Relaxed structures from a DFT study of these cases, among others:
- a bilayer of boron phosphide on MoSSe (S-Mo-Se from the bottom) in AbA Ba stacking; sites lettered from the bottom, anions in capitals, strained to a common lattice
- a bilayer of boron phosphide on MoSSe (S-Mo-Se from the bottom) in AbA Cb stacking; sites lettered from the bottom, anions in capitals, strained to a common lattice
- a bilayer of boron phosphide on MoSSe (S-Mo-Se from the bottom) midway between AbA Ba and AbA Cb stacking; sites lettered from the bottom, anions in capitals, strained to a common lattice
- a bilayer of boron phosphide on MoSSe (S-Mo-Se from the bottom) in AbA Ac stacking; sites lettered from the bottom, anions in capitals, strained to a common lattice
- a bilayer of boron phosphide on MoSSe (S-Mo-Se from the bottom) sliding from AbA Ba to AbA Cb stacking; sites lettered from the bottom, anions in capitals, strained to a common lattice
- a bilayer of boron phosphide on MoSSe (S-Mo-Se from the bottom) with its upper layer shifted 1/6 of the cell's long diagonal from AbA Ac stacking; sites lettered from the bottom, anions in capitals, strained to a common lattice
- a bilayer of boron phosphide on MoSSe (S-Mo-Se from the bottom) with its upper layer shifted 5/12 of the cell's long diagonal from AbA Ac stacking; sites lettered from the bottom, anions in capitals, strained to a common lattice
- a bilayer of boron phosphide on MoSSe (S-Mo-Se from the bottom) with its upper layer shifted 7/12 of the cell's long diagonal from AbA Ac stacking; sites lettered from the bottom, anions in capitals, strained to a common lattice

They can include metastable forms, forms that only their symmetry keeps from distorting, and reference structures, such as a clean host or a free molecule. Many lattices were held, and may come from another functional.

A free-standing sheet (1 B, 1 Mo, 1 P, 1 S and 1 Se atoms), relaxed in r2SCAN+rVV10:
5
Lattice="2.7847 -1.6078 0 2.7847 1.6078 0 0 0 21" pbc="T T F"
S 0 0 6.96
Mo 1.856 0 8.492
Se 0 0 10.194
P 0 0 14.059
B 3.713 0 14.058

A free-standing sheet (1 B, 1 Mo, 1 P, 1 S and 1 Se atoms), relaxed in r2SCAN+rVV10 with the layers' lateral shift held:
5
Lattice="2.7847 -1.6078 0 2.7847 1.6078 0 0 0 21" pbc="T T F"
S 0.001 0 7.023
Mo 1.857 0 8.555
Se 5.568 0 10.258
P 0.929 0 13.993
B 4.641 0 13.993

A free-standing sheet (1 B, 1 Mo, 1 P, 1 S and 1 Se atoms), relaxed in r2SCAN+rVV10:
5
Lattice="2.7847 -1.6078 0 2.7847 1.6078 0 0 0 21" pbc="T T F"
S 0 0 7.074
Mo 1.856 0 8.606
Se 0 0 10.309
B 0 0 13.937
P 1.856 0 13.938

A free-standing sheet (1 B, 1 Mo, 1 P, 1 S and 1 Se atoms), relaxed in r2SCAN+rVV10 with the layers' lateral shift held:
5
Lattice="2.7847 -1.6078 0 2.7847 1.6078 0 0 0 21" pbc="T T F"
S 0 0 7.075
Mo 1.856 0 8.607
Se 0 0 10.31
B 0.464 0 13.943
P 2.32 0 13.944

A free-standing sheet (1 B, 1 Mo, 1 P, 1 S and 1 Se atoms), relaxed in r2SCAN+rVV10 with the layers' lateral shift held:
5
Lattice="2.7847 -1.6078 0 2.7847 1.6078 0 0 0 21" pbc="T T F"
S 0 0 7.096
Mo 1.856 0 8.628
Se 0 0 10.331
B 0.928 0 13.936
P 2.785 0 13.934

A free-standing sheet (1 B, 1 Mo, 1 P, 1 S and 1 Se atoms), relaxed in r2SCAN+rVV10 with the layers' lateral shift held:
5
Lattice="2.7847 -1.6078 0 2.7847 1.6078 0 0 0 21" pbc="T T F"
S 0.001 0 7.132
Mo 1.856 0 8.664
Se 5.569 0 10.367
B 1.392 0 13.902
P 3.249 0 13.895

A free-standing sheet (1 B, 1 Mo, 1 P, 1 S and 1 Se atoms), relaxed in r2SCAN+rVV10:
5
Lattice="2.7847 -1.6078 0 2.7847 1.6078 0 0 0 21" pbc="T T F"
S 0 0 7.163
Mo 1.856 0 8.696
Se 0 0 10.398
B 1.856 0 13.88
P 3.713 0 13.871

A free-standing sheet (1 B, 1 Mo, 1 P, 1 S and 1 Se atoms), relaxed in r2SCAN+rVV10 with the layers' lateral shift held:
5
Lattice="2.7847 -1.6078 0 2.7847 1.6078 0 0 0 21" pbc="T T F"
S 5.568 0 7.04
Mo 1.856 0 8.572
Se 0.002 0 10.275
B 2.785 0 13.969
P 4.641 0 13.967

A free-standing sheet (1 B, 1 Mo, 1 P, 1 S and 1 Se atoms), relaxed in rev-vdW-DF2:
5
Lattice="2.7869 -1.609 0 2.7869 1.609 0 0 0 21" pbc="T T F"
S 0 0 6.988
Mo 1.858 0 8.529
Se 0 0 10.247
P 0 0 14.008
B 3.716 0 14.012

A free-standing sheet (1 B, 1 Mo, 1 P, 1 S and 1 Se atoms), relaxed in rev-vdW-DF2 with the layers' lateral shift held:
5
Lattice="2.7869 -1.609 0 2.7869 1.609 0 0 0 21" pbc="T T F"
S 0.001 0 7.049
Mo 1.858 0 8.59
Se 5.572 0 10.308
P 0.93 0 13.946
B 4.644 0 13.948

A free-standing sheet (1 B, 1 Mo, 1 P, 1 S and 1 Se atoms), relaxed in rev-vdW-DF2:
5
Lattice="2.7869 -1.609 0 2.7869 1.609 0 0 0 21" pbc="T T F"
S 0 0 7.104
Mo 1.858 0 8.644
Se 0 0 10.362
B 0 0 13.884
P 1.858 0 13.89

A free-standing sheet (1 B, 1 Mo, 1 P, 1 S and 1 Se atoms), relaxed in rev-vdW-DF2 with the layers' lateral shift held:
5
Lattice="2.7869 -1.609 0 2.7869 1.609 0 0 0 21" pbc="T T F"
S 0 0 7.102
Mo 1.858 0 8.643
Se 0.001 0 10.361
B 0.465 0 13.895
P 2.322 0 13.898

A free-standing sheet (1 B, 1 Mo, 1 P, 1 S and 1 Se atoms), relaxed in rev-vdW-DF2 with the layers' lateral shift held:
5
Lattice="2.7869 -1.609 0 2.7869 1.609 0 0 0 21" pbc="T T F"
S 0 0 7.123
Mo 1.858 0 8.664
Se 0 0 10.382
B 0.929 0 13.89
P 2.787 0 13.886

A free-standing sheet (1 B, 1 Mo, 1 P, 1 S and 1 Se atoms), relaxed in rev-vdW-DF2 with the layers' lateral shift held:
5
Lattice="2.7869 -1.609 0 2.7869 1.609 0 0 0 21" pbc="T T F"
S 0.001 0 7.163
Mo 1.858 0 8.704
Se 5.573 0 10.422
P 3.251 0 13.84
B 1.393 0 13.851

A free-standing sheet (1 B, 1 Mo, 1 P, 1 S and 1 Se atoms), relaxed in rev-vdW-DF2:
5
Lattice="2.7869 -1.609 0 2.7869 1.609 0 0 0 21" pbc="T T F"
S 0 0 7.194
Mo 1.858 0 8.735
Se 0 0 10.453
B 1.858 0 13.831
P 3.716 0 13.816

A free-standing sheet (1 B, 1 Mo, 1 P, 1 S and 1 Se atoms), relaxed in rev-vdW-DF2 with the layers' lateral shift held:
5
Lattice="2.7869 -1.609 0 2.7869 1.609 0 0 0 21" pbc="T T F"
S 5.572 0 7.069
Mo 1.858 0 8.609
Se 0.002 0 10.327
B 2.788 0 13.921
P 4.644 0 13.915

A free-standing sheet (1 B, 1 Mo, 1 P, 1 S and 1 Se atoms), relaxed in optB86b-vdW:
5
Lattice="2.7867 -1.6089 0 2.7867 1.6089 0 0 0 21" pbc="T T F"
S 0 0 6.988
Mo 1.858 0 8.529
Se 0 0 10.246
P 0 0 14.008
B 3.716 0 14.012

A free-standing sheet (1 B, 1 Mo, 1 P, 1 S and 1 Se atoms), relaxed in optB86b-vdW with the layers' lateral shift held:
5
Lattice="2.7867 -1.6089 0 2.7867 1.6089 0 0 0 21" pbc="T T F"
S 0.001 0 7.048
Mo 1.858 0 8.588
Se 5.572 0 10.306
P 0.93 0 13.949
B 4.644 0 13.95

A free-standing sheet (1 B, 1 Mo, 1 P, 1 S and 1 Se atoms), relaxed in optB86b-vdW:
5
Lattice="2.7867 -1.6089 0 2.7867 1.6089 0 0 0 21" pbc="T T F"
S 0 0 7.103
Mo 1.858 0 8.643
Se 0 0 10.361
B 0 0 13.885
P 1.858 0 13.89

A free-standing sheet (1 B, 1 Mo, 1 P, 1 S and 1 Se atoms), relaxed in optB86b-vdW with the layers' lateral shift held:
5
Lattice="2.7867 -1.6089 0 2.7867 1.6089 0 0 0 21" pbc="T T F"
S 0 0 7.102
Mo 1.858 0 8.642
Se 0.001 0 10.36
B 0.465 0 13.896
P 2.322 0 13.898

A free-standing sheet (1 B, 1 Mo, 1 P, 1 S and 1 Se atoms), relaxed in optB86b-vdW with the layers' lateral shift held:
5
Lattice="2.7867 -1.6089 0 2.7867 1.6089 0 0 0 21" pbc="T T F"
S 0 0 7.123
Mo 1.858 0 8.663
Se 0 0 10.381
B 0.929 0 13.891
P 2.787 0 13.887

A free-standing sheet (1 B, 1 Mo, 1 P, 1 S and 1 Se atoms), relaxed in optB86b-vdW with the layers' lateral shift held:
5
Lattice="2.7867 -1.6089 0 2.7867 1.6089 0 0 0 21" pbc="T T F"
S 0.001 0 7.162
Mo 1.858 0 8.703
Se 5.573 0 10.421
P 3.251 0 13.841
B 1.393 0 13.852

A free-standing sheet (1 B, 1 Mo, 1 P, 1 S and 1 Se atoms), relaxed in optB86b-vdW:
5
Lattice="2.7867 -1.6089 0 2.7867 1.6089 0 0 0 21" pbc="T T F"
S 0 0 7.193
Mo 1.858 0 8.734
Se 0 0 10.452
B 1.858 0 13.832
P 3.716 0 13.817

A free-standing sheet (1 B, 1 Mo, 1 P, 1 S and 1 Se atoms), relaxed in optB86b-vdW with the layers' lateral shift held:
5
Lattice="2.7867 -1.6089 0 2.7867 1.6089 0 0 0 21" pbc="T T F"
S 5.572 0 7.068
Mo 1.858 0 8.609
Se 0.002 0 10.326
B 2.787 0 13.922
P 4.644 0 13.916

A free-standing sheet (1 B, 1 Mo, 1 P, 1 S and 1 Se atoms), relaxed in LDA:
5
Lattice="2.7552 -1.5907 0 2.7552 1.5907 0 0 0 21" pbc="T T F"
S 0 0 7.024
Mo 1.837 0 8.546
Se 0 0 10.244
P 0 0 13.961
B 3.674 0 13.971

A free-standing sheet (1 B, 1 Mo, 1 P, 1 S and 1 Se atoms), relaxed in LDA with the layers' lateral shift held:
5
Lattice="2.7552 -1.5907 0 2.7552 1.5907 0 0 0 21" pbc="T T F"
S 0.001 0 7.091
Mo 1.837 0 8.614
Se 5.509 0 10.312
P 0.919 0 13.89
B 4.591 0 13.896

A free-standing sheet (1 B, 1 Mo, 1 P, 1 S and 1 Se atoms), relaxed in LDA:
5
Lattice="2.7552 -1.5907 0 2.7552 1.5907 0 0 0 21" pbc="T T F"
S 0 0 7.151
Mo 1.837 0 8.673
Se 0 0 10.372
B 0 0 13.823
P 1.837 0 13.827

A free-standing sheet (1 B, 1 Mo, 1 P, 1 S and 1 Se atoms), relaxed in LDA with the layers' lateral shift held:
5
Lattice="2.7552 -1.5907 0 2.7552 1.5907 0 0 0 21" pbc="T T F"
S 0 0 7.15
Mo 1.836 0 8.673
Se 0.001 0 10.372
B 0.46 0 13.833
P 2.296 0 13.834

A free-standing sheet (1 B, 1 Mo, 1 P, 1 S and 1 Se atoms), relaxed in LDA with the layers' lateral shift held:
5
Lattice="2.7552 -1.5907 0 2.7552 1.5907 0 0 0 21" pbc="T T F"
S 0 0 7.173
Mo 1.836 0 8.695
Se 0 0 10.394
B 0.919 0 13.826
P 2.755 0 13.819

A free-standing sheet (1 B, 1 Mo, 1 P, 1 S and 1 Se atoms), relaxed in LDA with the layers' lateral shift held:
5
Lattice="2.7552 -1.5907 0 2.7552 1.5907 0 0 0 21" pbc="T T F"
S 0.001 0 7.217
Mo 1.837 0 8.74
Se 0 0 10.44
B 1.378 0 13.779
P 3.214 0 13.762

A free-standing sheet (1 B, 1 Mo, 1 P, 1 S and 1 Se atoms), relaxed in LDA:
5
Lattice="2.7552 -1.5907 0 2.7552 1.5907 0 0 0 21" pbc="T T F"
S 0 0 7.253
Mo 1.837 0 8.776
Se 0 0 10.475
P 3.674 0 13.731
B 1.837 0 13.752

A free-standing sheet (1 B, 1 Mo, 1 P, 1 S and 1 Se atoms), relaxed in LDA with the layers' lateral shift held:
5
Lattice="2.7552 -1.5907 0 2.7552 1.5907 0 0 0 21" pbc="T T F"
S 5.509 0 7.114
Mo 1.837 0 8.637
Se 0.001 0 10.335
B 2.756 0 13.865
P 4.591 0 13.853

A free-standing sheet (1 B, 1 Mo, 1 P, 1 S and 1 Se atoms), relaxed in r2SCAN+rVV10 with the layers' lateral shift held:
5
Lattice="2.7847 -1.6078 0 2.7847 1.6078 0 0 0 21" pbc="T T F"
S 2.785 1.606 7.063
Mo 1.856 0 8.595
Se 2.785 -1.606 10.298
B 0.928 0.403 13.945
P 2.785 0.401 13.943
